Computed values

compound, space group, system, theory, remark, result
an extra Ni atom in amorphous Y2Si2O7, -, "charge 0, mean over cells", r2SCAN+rVV10 on r2SCAN geometries, "not checked against measurements; a learned potential made the glass; may be too low, as a lower state was found", ΔE‡ for 10 Å migration from the lowest-energy site 1.76 eV
"antipolar orthorhombic (Pbca) HfO2 doped with 6.25 cat.% Sc, charge-compensated by oxygen vacancies on 1.56% of the O sites", -, "-1% biaxial strain relative to the polar phase's (111) plane, lowest-energy orientation for this phase, one Hf30Sc2O63 SQS cell", r2SCAN+rVV10, -, effective coordination number (ECN) of Sc 6.3; average bond length of Sc 2.133 angstrom; effective coordination number (ECN) of Hf 6.8; average bond length of Hf 2.125 angstrom; effective coordination number (ECN) of O 3.5; average bond length of O 2.124 angstrom
CoSi (cobalt silicide), P213, one N atom captured by the Co monovacancy, r2SCAN meta-GGA, not checked against measurements, base-10 logarithm of the number of vacancies per host atom needed to bind half of the nitrogen atoms at 100 °C -10.6; base-10 logarithm of the number of vacancies per host atom needed to bind half of the nitrogen atoms at 400 °C -6.0; base-10 logarithm of the number of vacancies per host atom needed to bind half of the nitrogen atoms at 800 °C -3.9
gaseous AsH2, -, name: arsenic dihydride, binary-encounter-Bethe (BEB) theory on G0W0 levels//ωB97X-D3(BJ), this method missed its lab check, peak value of the total electron ionisation cross-section Q_ion 5.18 Å²
reaction of SiHF(CH3)2 with HF to form SiHF2CH3 and CH4 in the gas phase, -, -, CCSD(T)//ωB97X-D3(BJ), -, ΔH of reaction at 298 K -152.8 kJ/mol
4H-CSi, P63mc, "boron-on-silicon substitution adjacent to a beryllium-on-silicon substitution, 4H polytype, charge 0, spin 1/2, on the hexagonal site of Si and the hexagonal site of Si, about C1 symmetry, nucleus: C with 1 Be at 1.81 Å and 3 Si at 1.86 Å, 3.07 Å from the atom with the most spin", r2SCAN on HSE06 geometries, the cell is far too small for this state, net unpaired spin inside the atomic Voronoi polyhedron 0.047 electrons
"Ta-substituted beta-Ga2O3 (C2/m, Ga-site fraction 2.5%, dopant concentration 9.5×10²⁰ cm⁻³)", -, "ordered neutral dopants, site CN = 6 (O neighbors), undoped-host lattice (r2SCAN), site sym. m, w/o SOC", r2SCAN meta-GGA, not checked against measurements, "⟨E⟩ − E_VBM of the lowest majority-spin Ta d conduction-band level 3.37 eV; bottom of the lowest majority-spin Ta d level in the conduction band, above the valence band edge 3.36 eV; majority-spin lowest Ta d band top in the conduction band, referenced to the valence band maximum 3.43 eV; occupied fraction of the lowest Ta d-derived majority-spin level inside the conduction band 100 %; Ta-projected weight of the lowest spin-majority Ta d state in the conduction band 74 %"
NbB2, P6/mmm, Mn on Nb's site, RPBE on r2SCAN geometries, not checked against measurements, "defect formation energy of dissolved Mn, chemical potentials fixed by bulk Mn and bulk Nb 1.33 eV"
gas-phase dissociative ionization e⁻ + Ti(MeCp)H3 → Ti(MeCp)H2 + H⁺ + 2 e⁻, -, -, B2GP-PLYP-D3(BJ)//ωB97X-D3(BJ), not checked against measurements, thermodynamic threshold energy at 0 K 16.02 eV
cubic InP, F-43m, "nitrogen-on-phosphorus substitution adjacent to the phosphorus vacancy, charge +3, atom: N with 4 In at 2.16 to 2.29 Å, part of the defect", r2SCAN ΔSCF, such values missed their lab check; one k-point can split like atoms by about 0.3 eV, "ΔE_B(N 1s) relative to N_P (q = 0) 0.78 eV; initial-state term of ΔE_B(N 1s) (reference: N on the P site, defect charge 0) 0.79 eV; core-hole screening contribution to the N 1s binding-energy shift with respect to substitutional N_P with charge 0 -0.01 eV"
gaseous SiOF2, -, name: difluorooxosilicon, binary-encounter-Bethe (BEB) theory on G0W0 levels//ωB97X-D3(BJ), not checked against measurements, electron-impact ionisation rate coefficient for Maxwellian electrons at kT = 2 eV 4.1e-17 m³/s; electron-impact ionisation rate coefficient for Maxwellian electrons at kT = 3 eV 5e-16 m³/s; electron-impact ionisation rate coefficient for Maxwellian electrons at kT = 5 eV 4.4e-15 m³/s; electron-impact ionisation rate coefficient for Maxwellian electrons at kT = 10 eV 3e-14 m³/s
the reaction SiHF2* → SiF2* + H* on Si-terminated Mo5Si3(110), -, -, harmonic transition-state theory on optB88-vdW//rev-vdW-DF2, the same calculation in rev-vdW-DF2 missed its lab check on barriers, "base-10 logarithm of the forward reaction rate constant in s⁻¹ at 200 °C 5.3; base-10 logarithm of the forward reaction rate constant in s⁻¹ at 300 °C 6.7; base-10 logarithm of the forward reaction rate constant in s⁻¹ at 400 °C 7.7; lg(k_rev/s⁻¹) at 300 °C, site-normalised, unit coverages 5.8"